DFT results

| Crystal | Symmetry | Functional | Formation energy [eV/atom] |
|---|---|---|---|
| BiS | No. 12 | r²SCAN+rVV10 | -0.2 |
| ThPa2Hf2P5 | R-3m | r²SCAN | -1.5 |